First-principles data

r2SCAN meta-GGA predicts that Na₂Cr₂TiS₆ [C2/m, monoclinic] (at 600 kelvin) has a lattice thermal conductivity (a) of 2.3 W/(m K), a lattice thermal conductivity (b) of 2.0 W/(m K) and a lattice thermal conductivity (c) of 0.86 W/(m K). r2SCAN meta-GGA predicts that Ag4TiS4 [I-42m] has a refractive indices for light polarised (across c) of 2.696 and a refractive indices for light polarised (along c) of 2.588.